Calculated properties

Formula, Space group, Functional, Bulk modulus [GPa]
BaV(BO3)2, R-3, r2SCAN+U, 107
Zr8N9, P-3m1, r²SCAN, 237
Mo2Pd, P21/m, r²SCAN, 244
Zr7C3Se6, C2/m, r²SCAN, 109
Hf2WO6F2, Cmm2, r²SCAN, 161
SnB6, P-3m1, r²SCAN, 98
Sc2WC2Br, P-6m2, r²SCAN, 140
ThNi5, P6/mmm, r²SCAN, 173
CaLa7Bi7TeO32, P2, r²SCAN, 116
BaSr2Sn2O7, P42/mnm, r²SCAN, 136
Sc2WO6, P42/mnm, r²SCAN, 201
SbB3O6, P212121, r2SCAN+rVV10, 20
Ca2(Se2O5)(SeO3), P-1, r²SCAN, 40
Ti5N6, P3, r²SCAN, 237
La3WO6Cl3, P63/m, r2SCAN+rVV10, 105
Rb2Sb3, Fmmm, r2SCAN+rVV10, 13